First-principles data

Br-loss channel forming Ni(NH2)⁻ in DEA to gaseous NiBr(NH2) by ωB97M-V//ωB97X-D3(BJ) (remark: not checked against measurements; a ground state's spin is unsure) -> thermochemical threshold E_th(0 K) 2.87 eV